Crystal, Space group, Method, Local magnetic moment on V [μ_B]
VSn2Br6, #14, r²SCAN+U+rVV10, 2.56